Computed values

crystal	case	functional	remark	result
bare amorphous InGaZnO4	surface O atom (bonded to Ga, and to Si of the adsorbate; 0.2 Å above the adsorbate-free surface's top heavy atom) beside reacted SiH4 (split into SiH3 (on O) and H (on Ga)), coverage 0.86 per nm²	PBEsol ΔSCF on r2SCAN+rVV10 geometries	its lab check passed, but had no case like this; one small patch, and a learned potential made the glass; other products may be lower	O 1s BE (vs. E_vac of the adsorbate-free surface, one-point calibration to experiment) 536.47 eV; XPS chemical shift of O 1s from the substrate component 0.38 eV
hydroxylated alpha-phase Al2O3 (0001) with 15.3 × 10¹⁴ bridging OH groups per cm²	surface O atom (bonded to 2 H and 2 Al; donating 2 H bonds to O; level with the adsorbate-free surface's top heavy atom) beside intact adsorbed CF3COOH, adsorbate coverage of 0.73 per nm²	r2SCAN ΔSCF on r2SCAN+rVV10 geometries	its lab check passed, but had no case like this; partly dissociated, with a bond stretched by over 18%	O 1s BE (vs. E_vac of the adsorbate-free surface, one-point calibration to experiment) 536.61 eV; XPS chemical shift of O 1s from the substrate component 2.37 eV; initial-state term of ΔEB(O 1s) relative to the substrate line 1.71 eV; final-state (screening) contribution to the O 1s binding energy shift from the substrate line 0.66 eV
hydroxylated monoclinic HfO2(-111), with 2.3 terminal OH and 2.3 bridging OH per nm²	O atom (in C8H21HfN2O; bonded to H and Hf, and to Hf of the surface; donating an H bond to O) of the adsorbed product of the step O-Hf(NEt2)3* + H2O → O-Hf(NEt2)2(OH)* + HNEt2 (earlier: Hf(NEt2)4 binds at O-H and loses NEt2 as HNEt2), coverage 0.76 per nm²	HSE06 ΔSCF on r2SCAN+rVV10 geometries	its lab check passed, but had no case like this; the product may have lower forms	O 1s BE (vs. E_vac of the adsorbate-free surface, one-point calibration to experiment) 536.71 eV; XPS chemical shift of O 1s from the substrate component 1.51 eV
pristine W(110)	O atom (in Cl2MoO; bonded to Mo, and to W of the surface) of the adsorbed product of the step MoO2Cl2 → MoOCl2* + O*, adsorbate coverage of 0.88 per nm²	r2SCAN ΔSCF on r2SCAN+rVV10 geometries	its lab check passed, but had no case like this; the product may have lower forms	BE(O 1s) relative to the Fermi edge with single-line experimental calibration 529.99 eV